DFT results

RuNiFeNb in Pmmm, no. 47
functional: r²SCAN
absorption of a small sphere in water (400 to 700 nm): 7.9 μm²/μm³
absorption of a small sphere in water (700 to 1350 nm): 2.8 μm²/μm³

SnRhFeHf in F-43m, no. 216
functional: r²SCAN
absorption of a small sphere in water (400 to 700 nm): 11 μm²/μm³
absorption of a small sphere in water (700 to 1350 nm): 5.9 μm²/μm³

CuIrRh in P4/nmm, no. 129
functional: r²SCAN
absorption of a small sphere in water (400 to 700 nm): 8.9 μm²/μm³
absorption of a small sphere in water (700 to 1350 nm): 2.0 μm²/μm³

Zr3AlN2 in P6_3/mmc, no. 194
functional: r²SCAN
absorption of a small sphere in water (400 to 700 nm): 17 μm²/μm³
absorption of a small sphere in water (700 to 1350 nm): 3.6 μm²/μm³

RhCa2N2 in I4/mmm, no. 139
functional: r²SCAN
absorption of a small sphere in water (400 to 700 nm): 25 μm²/μm³
absorption of a small sphere in water (700 to 1350 nm): 9.4 μm²/μm³

In7Ca in Fm-3m, no. 225
functional: r²SCAN
absorption of a small sphere in water (400 to 700 nm): 5.9 μm²/μm³
absorption of a small sphere in water (700 to 1350 nm): 1.2 μm²/μm³

Sn3InPd4Ca2 in P-4m2, no. 115
functional: r²SCAN
absorption of a small sphere in water (400 to 700 nm): 36 μm²/μm³
absorption of a small sphere in water (700 to 1350 nm): 4.9 μm²/μm³

Ta4CoCu in P4/mcc
functional: r²SCAN
absorption of a small sphere in water (400 to 700 nm): 13 μm²/μm³
absorption of a small sphere in water (700 to 1350 nm): 4.3 μm²/μm³